Simulation summary

| formula | symmetry | observed | method | remark | energy of formation [eV/atom] |
|---|---|---|---|---|---|
| Pb2HfTiO6 | P4/mmm, #123 | - | SevenNet-0+D3(BJ) (machine-learned potential) | - | -2.51 |
| Sn2Ge2Te3Se | Cm, #8 | - | MACE-MPA-0 (machine-learned potential) | - | -0.23 |
| Ge3Si3N8 | Pm, #6 | - | PW91 | doubtful: it includes the strain energy of another functional's geometry | -0.57 |
| CaF2-type NiSi2 | - | formation enthalpy = -94.2 kJ/mol (298 K) | DFT-LDA | doubtful: it includes the strain energy of another functional's geometry | -0.36 |
| InGaSe2 | R3m, #160 | - | PBE+D3(BJ) | - | -0.51 |
| β-InSe | P63/mmc | InSe (phase not stated): formation enthalpy = -118 kJ/mol (powder, 298.15 K, uncertainty 13 kJ/mol, auxiliary data not documented, oxygen combustion calorimetry) | r²SCAN+D3(BJ) | - | -0.67 |
| SrNi2As2 | I4/mmm | - | PET-OMat-S (machine-learned potential) | - | -0.66 |
| Hf2CSi | Pmc2_1, #26 | - | r2SCAN meta-GGA | - | -0.42 |
| monoclinic Ga2Se3 | - | Ga2Se3 (phase not stated): formation enthalpy = -406 kJ/mol | DFT (PBEsol) | - | -0.56 |
| TiNbGe4 | F222 | - | PET-OMat-S (machine-learned potential) | - | -0.39 |
| Ni2P2As3F3 | Cm, #8 | - | DFT-LDA | doubtful: it includes the strain energy of another functional's geometry | -0.65 |
| In2Sb2S3Te3 | Cm | - | PBE+D3(BJ) | - | -0.35 |
| Mg6ZnCdS8 | P-1, #2 | - | MACE-MPA-0 (machine-learned potential) | - | -1.18 |
| NaLiSe2 | P3m1, #156 | - | revPBE | - | -0.87 |
| SnPt2SSe5 | Cm, #8 | - | PET-OMat-S (machine-learned potential) | doubtful: it includes the strain energy of another functional's geometry | -0.37 |
| Cd4SeS3 | P-43m, #215 | - | revPBE+D3(BJ) | - | -0.68 |